DFT results

r2SCAN meta-GGA predicts that Ca2NdRuO6 (space group Fm-3m) (remark: doubtful: the cell isn't fully relaxed) has an atomic volume of 14.0 Å³ per atom.
SevenNet-0 (machine-learned potential) predicts that orthorhombic TaNiGe (space group Imm2, #44) has an atomic volume of 14.5 Å³ per atom.
vdW-DF-C09 predicts that cubic HfLi4Zn (space group F-43m, #216) has an atomic volume of 15.6 Å³ per atom.
PET-OMat-S (machine-learned potential) predicts that rhombohedral Ti4AlC2N3 (space group R3m, #160) has an atomic volume of 9.7 Å³ per atom.